- Li2Ta7C6N2 (space group P-3m1): r²SCAN energy of formation -0.79 eV/atom
- MoNi3 (space group Pmmn), (001) surface, no spin: r²SCAN work function 4.88 eV
- LaHoSiO4Te (space group Pbcm): r²SCAN energy of formation -3.19 eV/atom
- Y2CrB6 (space group Pbam): r²SCAN shear modulus 182 GPa, Young's modulus 412 GPa
- LaBi2Cu3O3Se3 (space group Pmmn): r²SCAN volume 17.6 Å³/atom
- CsRb2Bi2Nb3O12 (space group R32): r²SCAN net moment 0.00 μB/atom
- Fe7Pt24 (space group Pm-3m): r²SCAN volume 15.0 Å³/atom
- half-Heusler TiCoSb (space group F-43m): HSE calculated band gap 1.40 eV
- Fe2W2MoO12 (space group P21/c): r2SCAN+U (remark: the magnetic order is undecided) net moment 0.00 μB/atom
- Co4NiPt4 (space group Cmcm): r²SCAN density 15.11 g/cm³, energy above competing phases 74 meV/atom, cohesive energy 5.20 eV/atom, states at Fermi level 0.76 per eV per atom
- Bi3AlO6 (space group Cc): r2SCANh calculated band gap 3.98 eV
- Cu2VBr5 (space group I4/m): r²SCAN density 4.99 g/cm³, cohesive energy 3.09 eV/atom, states at Fermi level 0.551 per eV per atom
- La4Si2O8NF (space group P21): r2SCAN+U ΔSCF, scaled to measurement estimated energy of Ce³⁺'s lowest 4f-5d absorption 2.99 eV
- CuZn5S5Cl (space group Pmc21): HSE calculated least direct gap 2.15 eV
- Ta3BeB5 (space group P-62m): r²SCAN calculated band gap 0.00 eV
- Li5CuO4 (space group C2/m): DD-r2SCANH with spin-orbit coupling calculated band gap 3.57 eV